First-principles data

According to r2SCAN + defect scattering theory, interstitial N next to a vacancy of Lu in Al3Lu (Pm-3m) (remark: not checked against measurements) has a residual resistivity in the dilute limit of 24.2 μΩ cm per at.%.
At the r²SCAN level, an interstitial Au atom in sphalerite (ZnS) (remark: this charge state isn't settled) shows a Bader charge of the Au atom (defect charge +1) of 0.01 e and a Bader charge of the Au atom (defect charge -1) of 0.02 e.
According to harmonic transition-state theory on RPBE//rev-vdW-DF2, MoCl4* dissociation to MoCl3* + Cl* on Cl/Mo(321) with an initial coverage of 7.2 Cl atoms/nm² (1.11 nm² cell) (remark: the layer rearranges into a higher form than its reference, and a lower one may exist; an adsorbed state may be short-lived; it may split as it lands; the saddle has no imaginary mode on a rigid slab; the saddle is mainly another motion than the bond's breaking; may be too fast, as any rise to the separated fragments isn't counted; the reactant is unbound in this method, so this means little) has a log10 of the forward rate constant in s⁻¹ (200 °C) of 12.4, a log10 of the forward rate constant in s⁻¹ (300 °C) of 12.4 and a log10 of the forward rate constant in s⁻¹ (400 °C) of 12.4.
According to transition-state theory on PBEsol with r2SCAN+rVV10's prefactor, a single Pt adatom at a close-packed step of Ag(100) (remark: the same calculation in r2SCAN+rVV10 missed its lab check on barriers; the adatom is metastable, as it's lower once it enters or rearranges the surface) has a rate per path of descending the step by a hop (25 °C) of 5.4e-14 s⁻¹, a rate per path of descending the step by a hop (100 °C) of 7.7e-09 s⁻¹, a rate per path of descending the step by a hop (250 °C) of 0.0057 s⁻¹ and a rate per path of descending the step by a hop (400 °C) of 10 s⁻¹.
According to r²SCAN, N on O's site near the interface of amorphous HfO2 on amorphous InGaZn4O7 (6.5 Å into the amorphous InGaZn4O7 from interface 2, at a site bonded to 1 Ga + 1 In + 2 Zn) (remark: one site in one model; one charge is only metastable; the glass itself may hold the carrier; includes a wider rearrangement of the stack; not converged with the cell's size; an unsure charge correction; the same calculation in HSE06 missed its lab check) has a transition level above valence band of amorphous InGaZn4O7 (+5/+4) of 1.42 eV.
At the PBEsol ΔSCF on r2SCAN+rVV10 geometries level, a Cl atom (in Cl5Si2; bonded to Si; one of 5 alike) of the adsorbed product of the step O-H* + Si2Cl6 → O-Si(SiCl3)Cl2* + HCl (SiCl3 = trichlorosilyl) on (111) face of TiN with a full O adlayer, one-third H-capped, occupying the positions of the missing next N layer (coverage 1.08 per nm²) (remark: not checked against measurements; an idealized termination; the product may have lower forms; the hole is probably overscreened in this small cell; a charge-transfer final state, so the main line may lie higher) shows a core-level Cl 2p3/2 binding-energy shift (relative to Cl bonded to Si in gaseous Si2Cl6, after adding the adsorbate-free surface's work function) of -2.42 eV.
According to LDA, polar orthorhombic (Pca21) HfO2 with Y on 12.5% of the cation sites and compensating vacancies on 3.12% of the O sites (clamped to the polar phase's (111) plane at +2% biaxial strain, in its own lowest orientation, one quasi-random Hf28Y4O62 cell) (remark: not checked against measurements) has an energy relative to the polar Pca21 film of 0.0 meV per formula unit.
According to GGA-PBEsol, randomly distributed Ta_Ti substitutional defects in TiSi2 (Fddd, #70) (6.2 per 100 lattice sites, or 19% of the Ti sites) has a typical distance from Ta to the nearest Ta of 4.19 Å, a typical distance from Ta to the nearest Ti of 3.17 Å, a typical distance from Ta to the nearest Si of 2.57 Å, a typical distance from Ti to the nearest Ti of 3.18 Å, a typical distance from Ti to the nearest Si of 2.53 Å and a typical distance from Si to the nearest Si of 2.51 Å.